We ran r²SCAN+rVV10//rev-vdW-DF2 on the dissociation of SiHF3* into SiHF2* and F* on the Si-terminated HfSi(210) surface (lattice parameters b < c < a) (remark: not checked against measurements) and found that its energy change of the surface reaction, each species adsorbed on its own is 0.04 eV. When the ligand transfer F* + B(CH3)3 → CH3* + BF(CH3)2, which hands CH3 to a top Si atom (originally bonded to 3 O and 1 F) on amorphous SiO2 surface with an F coverage of 4.1 nm⁻² (1.45 nm² slab cell) is calculated with r²SCAN+rVV10 (remark: one patch of a glass that a learned potential made; the surface is metastable, as it has a lower form), the product-state length of the new C-Si bond is 1.83 Å. When an O atom (bonded to 2 In and 2 Zn; to 2 In and 3 Zn without the defect; 2.90 Å from the defect) at interstitial H (charge +1; as a hydroxyl; nearest metals Zn at 2.5 Å, Zn at 2.6 Å, Zn at 2.6 Å, Zn at 2.7 Å and Zn at 2.9 Å) in amorphous In-Zn mixed oxide with a molar In-to-Zn ratio of 1:2 is calculated with LAK on r²SCAN geometries (remark: such values missed their lab check; a learned potential made the glass), the NQCC C_Q for ¹⁷O is -2.11 MHz. When Ga vacancy near the pseudomorphic Al0.5Ga0.5N/GaN(0001) interface (Ga-polar (0001) GaN/Al0.5Ga0.5N interface 1, 1.6 Å into the Al0.5Ga0.5N, site with 4 N bonds) is calculated with HISS (remark: one site in one model; a metastable level in HSE06; a broken-symmetry spin state; the same calculation in HSE06 missed its lab check), the thermodynamic charge transition level ε(+1/0) referenced to the GaN valence band maximum is 1.37 eV. We ran DFT (r2SCAN) on Si on C's site near the interface of nitrided SiO2 on the polar faces of 4H-SiC (0.7 Å into the 4H-SiC from interface 1, the Si face, (0001), of 4H-SiC against nitrided SiO2, at a site bonded to 4 Si) (remark: one site in one model; includes a wider rearrangement of the stack; the same calculation in HSE06 missed its lab check) and found that its E_t − E_v (+1/0), 4H-SiC is 1.00 eV. When a Ta atom (in Cl3Ta; bonded to 3 Cl, and to 4 Ta of the surface) of reacted TaCl5 (split into Cl3Ta (on Ta) and 2 × Cl (on Ta)) on pristine Ta(110) (θ = 0.81 nm⁻²) is calculated with r²SCAN+rVV10 (remark: other products may be lower), the Ta-Cl bond length (min) is 2.30 Å, the Ta-Cl bond length (max) is 2.57 Å, the shortest bond length Ta-Ta (to the surface) is 2.57 Å, the longest bond length Ta-Ta (to the surface) is 3.21 Å and the vertical distance above the highest heavy atom of the adsorbate-free surface is 2.1 Å. We ran LAK on r²SCAN geometries on an O atom (bonded to 3 In; 3.65 Å from the defect) at an O vacancy (charge 0; the missing O was bonded to 3 In; nearest metals In at 1.7 Å, In at 2.1 Å, In at 3.4 Å, In at 3.6 Å and In at 3.8 Å) in amorphous In-Zn mixed oxide with a molar In-to-Zn ratio of 2:1 (remark: such values missed their lab check; a learned potential made the glass; it may ionize in a larger cell) and found that its NQCC C_Q for ¹⁷O is 4.70 MHz. We ran r²SCAN with HSE06 band edges on Ru_i in rutile MgF2 in P42/mnm, tetragonal (remark: a lower state may be missing; a further charge may be stable) and found that its minimum stable charge q_min is -2 e. When an extra Rh atom in amorphous SiOₓ with x = 1.5 (mean over cells' lowest sites) is calculated with HSE06 on r²SCAN geometries (remark: not checked against measurements; the glass is a bond-switching model), the ε(+/0) − E_v is 1.87 eV and the ε(0/−) − E_v is 2.04 eV. When vacancy-assisted Bi migration in NbAl3 in I4/mmm, tetragonal (substitutional on the Al site, paired with V_Al) is calculated with DFT (r2SCAN) (remark: not checked against measurements; activation energies built on it missed their lab check), the E_m in the (001) plane is 1.25 eV, the upper-bound activation energy for migration in three dimensions is 2.15 eV and the highest transition-state energy among the impurity hops, referenced to the ground-state impurity–vacancy complex is 0.83 eV. When W on Ga's site in β-Ga2O3 in C2/m (octahedral Ga site, charge +2, 1 unpaired electron, no free-carrier scattering, 1e20 defects/cm³) is calculated with HSE06 (partly with r²SCAN force constants) + T-matrix and Boltzmann transport (remark: the same calculation in r2SCAN missed its lab check on dopants that give free carriers; the defect's scattering is probably a little low; leaves out scattering by the defect's spin or reorientation; the longest shear waves are probably too slow), the avg. phonon-defect relaxation rate 1/τ_def (f = 1 THz) is 0.57 ns⁻¹. When the H-P pair (interstitial H and P on Mo's site) in Mo in Im-3m (108-site supercell) is calculated with RPBE on rescaled r²SCAN geometries (remark: not checked against measurements), the binding energy E_b in the most energetically favorable arrangement identified (positive values indicate attraction) is 0.063 eV. We ran HSE06 on r²SCAN geometries on an O atom (bonded to 3 Ga and 1 Zn; to 3 Ga without the defect; 3.98 Å from the defect) at an O vacancy (charge +2; the missing O was bonded to 4 Zn; nearest metals Zn at 2.3 Å, Zn at 2.5 Å, Zn at 2.7 Å, Zn at 2.7 Å and Ga at 3.3 Å) in amorphous Ga-Zn mixed oxide with a molar Ga-to-Zn ratio of 1:1 (remark: such values missed their lab check; a learned potential made the glass) and found that its NQCC C_Q for ¹⁷O is 3.45 MHz. We ran r²SCAN + T-matrix on Nb on In's site in ZnInGaO4 in R3m (ordered model, charge +2) (remark: not checked against measurements; the defect's scattering is probably a little low; a charged defect's resonance can depend on the cell's size; the change in the bonds probably reaches beyond the atoms calculated; the real, disordered material conducts heat much less well) and found that its minimum resonant phonon-scattering frequency, sharp or broad, from the phase shifts δ(ω) is 2.0 THz. When B on Ga's site next to Be on Ga's site in wurtzite GaN in P63mc (charge 0, spin 1/2, about Cs symmetry, nucleus: Ga with 4 N at 1.94 to 1.98 Å, 4.02 Å from the atom with the most spin, mean of 2 alike) is calculated with r²SCAN on HSE06 geometries, the ⁶⁹Ga quadrupolar coupling constant C_Q is -8.58 MHz and the net spin within the atom's Voronoi cell is 0.005 electrons. We ran DFT (r2SCAN) on Re_i in TaN in P-62m, hexagonal and found that its partial charge on rhenium from Bader analysis is -0.63 e, its Re site moment, m(Re) is 0 μB, its V_rel is 21.4 Å3, its closest Re-N contact is 2.15 Å and its closest Re-Ta contact is 2.33 Å. When an O atom (bonded to 2 In and 2 Ga; 2.76 Å from the defect) at an O vacancy holding one H (charge +1; as H on metal; the missing O was bonded to 2 In and 2 Ga; nearest metals In at 2.1 Å, Ga at 2.2 Å, Ga at 2.4 Å, In at 2.5 Å and Zn at 2.9 Å) in amorphous In-Ga-Zn oxide (In:Ga:Zn = 2:3:1) is calculated with HSE06 on r²SCAN geometries (remark: such values missed their lab check; a learned potential made the glass), the NQCC C_Q for ¹⁷O is 2.83 MHz. When Va_Zn in zinc-blende ZnS in F-43m, cubic (spin magnetic moments of 1 and 0 μB in charge states +1 and 0, respectively) is calculated with hybrid DFT (HSE06), the ε(+/0) − E_v is 0.16 eV and the E_c − ε(+/0) is 3.22 eV. When the product complex of the gas-phase protolysis Sc(N(CH3)2)3 + CH3OH → Sc(N(CH3)2)2(CH3O) + HN(CH3)2 (total electron spin 0) is calculated with ωB97X-D3(BJ), the hydrogen–nitrogen distance for the bond that the reaction forms is 1.02 Å and the H-N Mayer bond order (bond formed by the reaction) is 0.95. We ran RPBE on a 5-atom tin nucleus on the clean ZrN(100) surface (without surface reaction) (remark: the same calculation in r2SCAN+rVV10 missed its lab check; the program warned about an electronic state) and found that its energy difference between heaped or upright and flat-lying structures (former minus latter) is 0.33 eV. When wurtzite Al0.67Sc0.33N with Y on 16.7% of the cation sites ((0001) film at -1% biaxial strain, one quasi-random Al24Sc16Y8N48 cell, lowest unconstrained path found for polarization reversal in 48 formula units) is calculated with DFT (r2SCAN) (remark: not checked against measurements), the activation barrier for ferroelectric switching is 49.6 meV per formula unit. We ran DFT (r2SCAN) on an ordered alloy with P on 1 of 16 Ge sites in Ge in Fd-3m (neutral Ge15P cell of symmetry F-43m, in shear on (111) along [11-2], other stresses relaxed) and found that its τ_true at shear strain γ = 42% is 5.53 GPa and its τ_true at shear strain γ = 45.5% is 5.20 GPa. We ran HSE06 on r²SCAN geometries on an O atom (bonded to 2 In and 1 Ga; 2.79 Å from the defect) at interstitial H (charge -1; as H on metal; nearest metals Ga at 1.6 Å, In at 1.9 Å, Ga at 2.9 Å, Ga at 3.3 Å and In at 3.6 Å) in amorphous In-Ga oxide (In:Ga = 1:2) (remark: such values missed their lab check; a learned potential made the glass; usually not the lowest form at this charge) and found that its NQCC C_Q for ¹⁷O is 6.36 MHz. When an excess Sn atom in non-crystalline Ni50Ta50 (relaxed from the largest voids, site-averaged) is calculated with RPBE on r²SCAN geometries (remark: not checked against measurements; a learned potential made the glass; some hops end in hardly any well), the solution energy at the saddle point of the lowest-barrier hop, relative to bulk Sn is 2.38 eV. When Mo at the Ru(0001)/TiN(001) coincidence interface (1 solute per 1.01 nm², 16:11 surface unit cell match, twist angle 4.3°, TiN strain 3.1% and -0.2%) is calculated with DFT (r2SCAN) (remark: not checked against measurements; an idealized interface, with no sites tried inside the TiN), the free-surface segregation energy, solute on the TiN fracture surface, referenced to a substitutional site in bulk ruthenium (negative if bound) is 4.17 eV. When an ordered monolayer of the phosphonic acid C6H7O3P (R-PO(OH)2 → RPO3H* + H*, R = phenyl, H* on a surface anion) on pristine (1-102) face of the α polymorph of Al2O3 is calculated with rev-vdW-DF2 (remark: not checked against measurements; a small difference, which magnifies errors; at one density or more, protons moved, so the layer isn't quite the equation's product), the incremental reaction energy per added molecule (2.74 → 4.11 nm⁻², negative if exothermic) is -4.4 eV. When vacancy-assisted Au migration in MoC in P-6m2, hexagonal (substitutional on the Mo site, paired with a Mo vacancy, chemical potentials limited by the elemental phases or spontaneous vacancy formation, competing compounds neglected) is calculated with PBEsol on r²SCAN geometries (remark: the same calculation in r2SCAN missed its lab check; diffusion in real samples may be far faster), the E_a for diffusion, equilibrium c_v, Mo-rich is 8.92 eV and the E_a for diffusion, equilibrium c_v, C-rich is 8.47 eV. When Ti(CH3)Cl adsorbed on the (131) surface of C54-phase TiSi2 with mixed Si/Ti termination (lattice parameters a < b < c) is calculated with rev-vdW-DF2, the Bader charge on the adsorbate (net) is 0.09 e, the adsorption-induced work function shift Δφ for a surface area of 1.11 nm² per adsorbate is -0.19 eV and the upper end of the adsorbate's harmonic vibrational spectrum is 2946 1/cm. When a parallel bilayer of GaSe-type GaTe in AbbA BccB stacking (anion positions in capital letters, lowest atomic plane first) is calculated with optB86b-vdW (remark: not checked against measurements; sensitive to the choice of valence shells), the distance from the top atomic plane of the lower layer to the bottom atomic plane of the upper layer is 3.400 Å. We ran r²SCAN-D4/SMD//B3LYP-D4 on the aqueous cleavage of the Si-Ge bond of SiH(GeH3)2-GeH3 (a cluster model of SiGe) by water (helped by NH3) (3 further explicit waters, etchant at 1 mol/L, direct path with no adduct) (remark: this method missed its lab check; ωB97M-V's barriers for Ge and SiGe are far above those from measured etch rates) and found that its ΔG‡ at 25 °C (maximum rise in G from the reactants or any prior minimum) is 74.7 kJ mol⁻¹ and its log10 of the Eyring rate constant per bond (s⁻¹) at 25 °C and 1 M etchant is -0.3. We ran r²SCAN+rVV10 on r²SCAN geometries on the recoil ejection of Zn from the surface of clean wurtzite ZnO(10-10) surface (momentum imparted along the outward normal to Zn lying 0.34 Å below the uppermost atom and held to the surface by 3 Zn-O bonds, 1.34 nm² surface cell at 0 K) (remark: not checked against measurements) and found that its rigid dissociation energy for loss of neutral Zn (no atoms relaxed) is 6.67 eV. When the surface step Al(C2H5)3(ads) → Al(C2H5)2(ads) + C2H5(ads) on Al/Rh-terminated RhAl(110) with a preadsorbed PF3 coverage of 3.0 nm⁻² (slab cell with a surface area of 1.01 nm²) is calculated with harmonic transition-state theory on optB88-vdW//rev-vdW-DF2 (remark: the same calculation in rev-vdW-DF2 missed its lab check on clean surfaces' barriers; a bond is so stretched that an adsorbate may be little more than its pieces; the layer rearranges into a higher form than its reference, and a lower one may exist; an adsorbed state may be short-lived; it may split as it lands; may be too fast, as any rise to the separated fragments isn't counted), the log₁₀ of the forward rate constant k_f (s⁻¹) at 200 °C is 9.8, the log₁₀ of the forward rate constant k_f (s⁻¹) at 300 °C is 10.3 and the log₁₀ of the forward rate constant k_f (s⁻¹) at 400 °C is 10.6.